Simulation summary

We ran DFT-LDA on Na$_{2}$SO$_{4}$-V and found that its conduction-band effective mass is 0.52 m_0.
We ran rev-vdW-DF2 on AlB$_{5}$N$_{4}$P$_{2}$ [No. 8] and found that its conduction-band effective mass is 0.99 m_0.
We ran DFT (PBEsol) on ordered Sn$_{2.25}$Ge$_{0.75}$O$_{4}$ [No. 21] (lattice fixed to that of Sn$_{9}$Pb$_{3}$O$_{16}$) and found that its conduction-band effective mass is 0.33 m_0.
We ran DFT-LDA on Y2GaAl3N6 [Cm] and found that its conduction-band effective mass is 0.26 m_0.
We ran DFT (PBEsol) on LiBiO$_{2}$ [No. 166] and found that its conduction-band effective mass is 0.37 m_0.
When cubic BaTiO3 [Pm-3m] is calculated with GLLB-SC, the conduction-band effective mass is 0.80 m_0. Experiment gives BaTiO3 (P4mm) an electron mass of 6.5 m_e.
We ran GFN1-xTB (tight binding) on ordered Ge$_{0.5}$Si$_{2.5}$N$_{4}$ [No. 6] and found that its conduction-band effective mass is 0.88 m_0.
We ran PBEsol+D3 on MgCl$_{2}$ [No. 136] (+1% biaxial strain parallel to (001)) and found that its conduction-band effective mass is 0.37 m_0.